{"compound": "MoSi2 (molybdenum disilicide)", "space_group": "I4/mmm", "system": "Bi impurity, element-rich limits at μi = μi(pure element) or where a vacancy formation energy reaches zero, other compounds neglected", "method": "PBEsol on r2SCAN geometries", "remark": "the same calculation in r2SCAN missed its lab check; may not be converged with the cell's size; this route is in doubt", "equilibrium activation energy of diffusion by Si vacancies, from its most stable site (Mo-rich) [eV]": 1.65, "equilibrium activation energy of diffusion by Si vacancies, from its most stable site (Si-rich) [eV]": 2.55}